crystal & symmetry & functional & total magnetic moment per atom [Bohr magnetons per atom] \\
\hline
AlCoSi & #129 & r2SCAN meta-GGA & 0.00 \\
Na2BaSiO4 & I-42m & r2SCAN meta-GGA & 0.00 \\
GaCrF6 & R-3 & r²SCAN+U & 0.38 \\
RhRuMg2 & #225 & GGA-PBEsol & 0.00 \\
ZrBrCl & #164 & vdW-DF-cx & 0.00 \\
Ni20Mg3P6 & #225 & r2SCAN meta-GGA & 0.00 \\
CdAuSb & #216 & r2SCAN meta-GGA & 0.00 \\
Li2BeSiO4 (lithium beryllium silicate) & #82 & r2SCAN meta-GGA & 0.00 \\
PbBaCl4 & #26 & r2SCAN meta-GGA & 0.00 \\
PoCl4 (polonium(IV) chloride) & #141 & r2SCAN meta-GGA & 0.00 \\
marcasite iron disulphide & #58 & r2SCAN meta-GGA & 0.00 \\
PdCsBr3 & #69 & r²SCAN+rVV10 & 0.00 \\
PtCo2SrO6 & #65 & r2SCAN meta-GGA & 0.17 \\
PtPaP & #194 & r2SCAN meta-GGA & 0.00 \\
InHgSr & #194 & r2SCAN meta-GGA & 0.00 \\
Mg2SiO4 & Fd-3m & HSE06 hybrid DFT & 0.00 \\
Bi3AgCs & #107 & r2SCAN meta-GGA & 0.00 \\
Nb5Ni4P4 & I4/m & r²SCAN+rVV10 & 0.00 \\
Bi2YNa3 & #164 & r²SCAN+rVV10 & 0.00 \\
TcSc2Lu & #123 & r²SCAN+rVV10 & 0.00 \\
BiSrCs & #129 & r²SCAN+rVV10 & 0.00 \\
Al3Ca2Si & #166 & r2SCAN meta-GGA & 0.00 \\
AlCuLi4Si2 & #115 & r²SCAN+rVV10 & 0.00 \\
RhNa2H5 & #123 & r2SCAN meta-GGA & 0.00 \\